## Cs2HAuBr6 [No. 139]
DFT-PBEsol results
remark: doubtful
hole effective mass m_h* harmonically averaged over directions: 1.356 m0

## C8H10BrNO [No. 2]
r²SCAN+D3(BJ)-ATM results
remark: doubtful
hole effective mass m_h* harmonically averaged over directions: 5.962 m0

## Sr2TeSe2 [No. 139], at 3 GPa
LAK results
hole effective mass m_h* harmonically averaged over directions: 0.558 m0

## Ba6Au3Sb2As [No. 12], C2/m order
DFT-r2SCAN results
remark: doubtful
hole effective mass m_h* harmonically averaged over directions: 0.224 m0